Crystal & Symmetry & System & Method & Remark & Result & measured \\
\hline
purple plague (AuAl2) & Fm-3m, cubic & +1.5% uniaxial strain along [001] & PBEsol & - & density 7.691 g cm⁻³; average nearest-neighbour interatomic distance 2.601 Å; minimum first-shell coordination distance d_min of Au 2.601 Å; longest Au–X distance (X = first-shell neighbor) 2.601 Å; strain averaged over the two transverse directions -0.589 % & unstrained AuAl2 (fcc, Fm-3m): density 7.71 g/cm³ (X-ray density from lattice constant) \\
Pb2HfSnO6 & Fm-3m & - & PBE & - & density 9.439 g cm⁻³; average nearest-neighbour interatomic distance 2.240 Å; cell parameter a 8.283 Å; mean distance between the lead site and the 12 closest atoms 2.929 Å & - \\
monoclinic Na2H2OTe & Pm, monoclinic & - & PBEsol & - & density 3.015 g cm⁻³; average nearest-neighbour interatomic distance 1.662 Å; cell parameter a 4.530 Å; b-axis lattice constant 4.671 Å; c-axis lattice parameter 4.986 Å; angle between the a and c axes of the conventional cell 90.34 degrees & - \\
NaCaHfNbO6 & F-43m & - & PBEsol & - & density 5.537 g cm⁻³; average nearest-neighbour interatomic distance 2.148 Å; cell parameter a 8.023 Å; mean distance between the sodium site and the 12 closest atoms 2.837 Å & - \\
trigonal MnNbP2 & P-3m1, trigonal & - & PBE & - & density 6.013 g cm⁻³; average nearest-neighbour interatomic distance 2.399 Å; cell parameter a 3.320 Å; c-axis lattice parameter 6.071 Å; mean distance between the niobium site and the 6 closest atoms 2.546 Å & - \\
tetragonal Ba2TiO4 & I4/mmm, tetragonal & - & PBEsol & - & density 6.072 g cm⁻³; average nearest-neighbour interatomic distance 2.200 Å; cell parameter a 3.993 Å; c-axis lattice parameter 13.26 Å; mean distance between the titanium site and the 6 closest atoms 1.989 Å & Ba2TiO4 (P21/c): density 5.3 g/cm³ (pycnometric) \\
orthorhombic Ge2ZrSiO6 & Amm2, orthorhombic & - & r2SCAN & - & density 4.699 g cm⁻³; average nearest-neighbour interatomic distance 1.808 Å; cell parameter a 7.051 Å; b-axis lattice constant 5.688 Å; c-axis lattice parameter 6.353 Å; mean distance between the silicon site and the 6 closest atoms 2.022 Å & - \\
orthorhombic Co2NiSi6 & Cmmm, orthorhombic & - & PBE & - & density 4.893 g cm⁻³; average nearest-neighbour interatomic distance 2.323 Å; cell parameter a 5.385 Å; b-axis lattice constant 16.17 Å; c-axis lattice parameter 5.378 Å & - \\
HfMo2ReS8 & P3m1 & - & PBE+D3(BJ) & - & density 6.176 g cm⁻³; average nearest-neighbour interatomic distance 2.433 Å; cell parameter a 3.257 Å; c-axis lattice parameter 23.80 Å; mean distance between the hafnium site and the 6 closest atoms 2.496 Å & - \\
trigonal HfVAlC & P-3m1, trigonal & P-3m1 order with 25% unlike pairs & PBE & - & density 7.715 g cm⁻³; average nearest-neighbour interatomic distance 2.328 Å; cell parameter a 3.118 Å; c-axis lattice parameter 27.45 Å & - \\
trigonal Cd2SSe & P3m1, trigonal & - & PBEsol & - & density 5.287 g cm⁻³; average nearest-neighbour interatomic distance 2.551 Å; cell parameter a 4.210 Å; c-axis lattice parameter 6.874 Å; mean distance between the cadmium site and the 4 closest atoms 2.579 Å & - \\
orthorhombic FeTaO2Se2 & Cmmm, orthorhombic & - & PBEsol & not the ground state & density 7.538 g cm⁻³; average nearest-neighbour interatomic distance 2.159 Å; cell parameter a 6.882 Å; b-axis lattice constant 8.774 Å; c-axis lattice parameter 3.114 Å; mean distance between the iron site and the 2 closest atoms 2.184 Å & - \\